DFT results

ZnPd3 (P6_3/mmc, #194) by hybrid DFT (HSE06) → electronic density of states near the Fermi level (within about 0.2 eV) 0.657 states/eV per atom, elastic stiffness c11 105.8 GPa, elastic stiffness c12 238.4 GPa, elastic stiffness c13 112.2 GPa, elastic stiffness c33 251.5 GPa, elastic stiffness c44 18.87 GPa
Ba2HfGeO6 (P4/mmm, #123) by SevenNet-0 (machine-learned potential) (remark: without LO-TO splitting) → highest optical phonon frequency at Γ 695 cm-1
YScZnIn (P-43m, #215) by DFT-PBEsol → isotropic aggregate VP 4.555 km s⁻¹, speed of sound (shear waves, polycrystal) 2.571 km s⁻¹, Debye temperature ΘD from the average sound velocity 304.8 K
Hg2Sn2AsSb3 (C2, #5) by DFT (r2SCAN) → average Hg-site bond length (4 nearest neighbors) 2.780 Å
Bi2Se3 (bismuth selenide) (P2_1/m, #11) by DFT (r2SCAN) → me* 0.20 mₑ; vs experiment: Bi2Se3 (trigonal, R-3m): electron mass 0.15 m_e (density-of-states)
C6H16ClN (P31c, #159) by HSE06+D3(BJ) → calculated min. direct gap 7.382 eV
TaRu2Co (Pmm2) by DFT (r2SCAN) → electronic density of states near the Fermi level (within about 0.2 eV) 1.021 states/eV per atom
LuCoF5 (C2/c, #15) by hybrid DFT (HSE06) → calculated E_gap 5.0 eV
In4PAs2Sb (P-4m2, #115) by DFT (r2SCAN) → formation energy from the elements -0.3 eV per atom
K2Cu (P6/mmm, #191) by DFT (r2SCAN) → V/N 36 Å³ per atom
HfVAl2N2 (Amm2) by DFT-PBEsol → calculated E_gap 0.0 eV
SrMgS2 (Pmmn, #59) by DFT (r2SCAN) → incompressibility 57 GPa
CoOF (cobalt oxyfluoride) (P4_12_12, #92), lattice parameters set to TiOF values by OFR2 → electronic density of states near the Fermi level (within about 0.4 eV) 0.685 states/eV per atom, near-EF spin polarization 12.06 %, largest local spin magnetic moment μ_spin 1.773 Bohr magnetons
PbCd2SeTe2 (P3m1, #156), 2 GPa by r²SCAN+SOC → V/N 35 Å³ per atom
Mg3LuSc2N3O3 (C2/m, #12) by SevenNet-0 (machine-learned potential) → formation energy from the elements -2.2 eV per atom
Cs2Li2ZrSe4 (C222) by SevenNet-0+D3(BJ) (machine-learned potential) → shear modulus (VRH average) 10.58 GPa, polycrystalline Young's modulus (Hill) 27.03 GPa, νH 0.277, isotropic aggregate VP 2.871 km s⁻¹, speed of sound (shear waves, polycrystal) 1.594 km s⁻¹, Debye temperature ΘD from the average sound velocity 169.3 K
Ga5Al3Te3Se5 (P3m1, #156), 0.5 GPa by HSE06+D3 → calculated E_gap 1.2 eV
Mo3VS7Te (Pm, #6) by r²SCAN+D3(BJ) → calculated E_gap 0.0 eV
Y2V2O7 (Fd-3m, #227), +2.25% (111) biaxial strain, out-of-plane dimension fixed by hybrid DFT (HSE06) → net magnetization 0.2 μB per atom
Be5Fe (F-43m, #216), -3% uniaxial deformation along [001] by PET-OMat-S (machine-learned potential) → V/N 8 Å³ per atom
WO2 (Fm-3m) by r²SCAN+SOC → electronic density of states near the Fermi level (within about 0.2 eV) 1.400 states/eV per atom
LiNbPt2 (P4/mmm, #123) by WC → electronic density of states near the Fermi level (within about 0.2 eV) 0.588 states/eV per atom, mean carrier speed at the Fermi energy 5.761 10⁵ m/s
Fe3Pt2Pd (P4/mmm, #123), parallel spins by WC → net magnetization 1.6 μB per atom
Hf3SbN (Pm-3m) by DFT-PBEsol → electronic density of states near the Fermi level (within about 0.2 eV) 1.359 states/eV per atom